Calculated properties

DFT-PBEsol run on Bi3Se3O(0001) slab (space group #176), 15.1 Å film finished: calculated E_gap = 0.00 eV
DFT-PBEsol run on TlHfS2Cl(100) slab (space group #11), 16.0 Å film finished: calculated E_gap = 1.42 eV
DFT-PBEsol run on ScZrIrAg(110) slab (space group #216), 7.0 Å film finished: calculated E_gap = 0.00 eV
MVS run on ZnS2C2O6F6 (space group R-3), sheet, 2 layers finished: calculated E_gap = 7.13 eV
DFT (r2SCAN) run on Pt6Ni5P (space group Immm) finished: calculated E_gap = 0.00 eV
HSE03 run on RuNiCu2 (space group R3m), (11-20) surface, 3.9 Å film finished: calculated E_gap = 0.00 eV
hybrid DFT (HSE06) run on stillwellite-type SrBPO5 finished: calculated E_gap = 7.45 eV
HSE12s run on Al3In2P2Sb3 (space group #44) finished: calculated E_gap = 1.44 eV